formula; system; method; remark; result
4H-SiC(0001) surface with each topmost Si atom terminated by one OH group; band of the Si-O stretch of OH bonded to Hf and Si (2 modes per cell) at the reacting site after the step O-H* + Hf(NMe2)4 → O-Hf(NMe2)3* + HNMe2, simulation cell of 1.0 nm²; r2SCAN+rVV10; "an idealized termination; the product may have lower forms"; "harmonic frequency ω of the band's lowest-frequency mode 765 1/cm; harmonic wavenumber of the highest mode in the band 790 1/cm"
(101) surface of α-cristobalite SiO₂ with 4.9 Q³ silanols/nm²; "band of the bend of OH bonded to Si (mixed with the Si-O stretch of OH bonded to Si; motion of the slab's own bonds; the higher in wavenumber of 2 such; 2 modes per cell) at the reacting site after the step Y-O-H* + HfCl4 → Y-O-HfCl3* + HCl (earlier: YCp3 binds at O-H and loses Cp as CpH, then H2O replaces the grafted group's Cp with OH, releasing CpH (twice)), simulation cell of 1.6 nm²"; r2SCAN+rVV10; "such values missed their lab check in r2SCAN+rVV10; one OH had gained or lost an atom beforehand, which the equation doesn't show; the product may have lower forms"; "harmonic frequency ω of the band's lowest-frequency mode 948 1/cm; harmonic wavenumber of the highest mode in the band 964 1/cm; harmonic wavenumber for polarization perpendicular to the surface 951 1/cm; band position (harmonic, electric vector parallel to the surface) 959 1/cm"
(110)-oriented Si with H surface termination; band of the Ge-H stretch of GeH bonded to three Si (2 modes per cell) at the reacting site before the step H* + H* → H2(g) (at two top atoms that face each other across a trough (Ge-H and Ge-H)), simulation cell of 1.3 nm²; r2SCAN+rVV10; -; "harmonic frequency ω of the band's lowest-frequency mode 2060 1/cm; harmonic wavenumber of the highest mode in the band 2068 1/cm; harmonic wavenumber for polarization perpendicular to the surface 2068 1/cm; band position (harmonic, electric vector parallel to the surface) 2060 1/cm"
β-Si₃N₄(0001) with NH₂ and NH coverages of 6.0 and 6.0 nm⁻²; band of the scissor of NH2 bonded to Si (2 modes per cell) at the reacting site after the step N-H* + Ru(EtCp)(dmpd) → N-Ru(EtCp)* + Hdmpd (dmpd = 2,4-dimethylpentadienyl), simulation cell of 1.5 nm²; r2SCAN+rVV10; "such values missed their lab check in r2SCAN+rVV10; the product may have lower forms"; "harmonic frequency ω of the band's lowest-frequency mode 1507 1/cm; harmonic wavenumber of the highest mode in the band 1511 1/cm"
hydroxylated (1̄11) surface of monoclinic HfO₂ with 2.3 terminal OH/nm² and 2.3 bridging OH/nm²; "band of the bend of CH bonded to two C and Hf (mixed with the bend of OH bonded to two Hf; the 6th highest in wavenumber of 6 such; 7 modes per cell) at the reacting site after the step O-H* + HfCp2Cl2 → O-Hf(C5H5)2Cl* + HCl, simulation cell of 1.3 nm²"; r2SCAN+rVV10; "such values missed their lab check in r2SCAN+rVV10; the product may have lower forms"; "harmonic frequency ω of the band's lowest-frequency mode 808 1/cm; harmonic wavenumber of the highest mode in the band 840 1/cm"
clean GaN(101̄0) slab; "band of the umbrella of CH3 bonded to N (mixed with the antisymmetric deformation of CH3 bonded to N; 7 modes per cell) at the reacting site after the step Hf(NMe2)4 → Hf(NMe2)3* + NMe2*, simulation cell of 1.0 nm²"; r2SCAN+rVV10; the product may have lower forms; "harmonic frequency ω of the band's lowest-frequency mode 1410 1/cm; harmonic wavenumber of the highest mode in the band 1454 1/cm"
bare Mo(110); "band of the antisymmetric deformation of CH3 bonded to N (the lower in wavenumber of 2 such; 2 modes per cell) at the reacting site before the step NMe2* → NMe* + CH3* (earlier: NMe2 is adsorbed alone), 1.1 nm² cell"; r2SCAN+rVV10; such values missed their lab check in r2SCAN+rVV10; "harmonic frequency ω of the band's lowest-frequency mode 1374 1/cm; harmonic wavenumber of the highest mode in the band 1390 1/cm"
amorphous InGaZnO₄ surface with 6.9 OH groups per nm²; "band of the rock of CH2 bonded to C and N (mixed with the rock of CH3 bonded to C; the lower in wavenumber of 2 such; 2 modes per cell) at the reacting site before the step O-H* + O-SiH2(NEt2)* → (O)2SiH2* + HNEt2 (earlier: SiH2(NEt2)2 binds at O-H and loses NEt2 as HNEt2), simulation cell of 1.2 nm²"; r2SCAN+rVV10; "such values missed their lab check in r2SCAN+rVV10; one small patch, and a learned potential made the glass"; "harmonic frequency ω of the band's lowest-frequency mode 791 1/cm; harmonic wavenumber of the highest mode in the band 808 1/cm"
saturated GaAs(110) with one Ga–OH bond per topmost Ga and one As–H bond per topmost As; band of the Ga-O stretch of OH bonded to Ga (4 modes per cell) at the reacting site after the step O-H* + MoO2Cl2 → O-MoO2Cl* + HCl, simulation cell of 1.4 nm²; r2SCAN+rVV10; the product may have lower forms; "harmonic frequency ω of the band's lowest-frequency mode 621 1/cm; harmonic wavenumber of the highest mode in the band 642 1/cm"
bare (111)-oriented Ir; band of the Ge-H stretch of GeH3 bonded to Ir (2 modes per cell) at the reacting site after the step GeH4 → GeH3* + H*, simulation cell of 1.0 nm²; r2SCAN+rVV10; "such values missed their lab check in r2SCAN+rVV10; the product may have lower forms"; "harmonic frequency ω of the band's lowest-frequency mode 2070 1/cm; harmonic wavenumber of the highest mode in the band 2091 1/cm"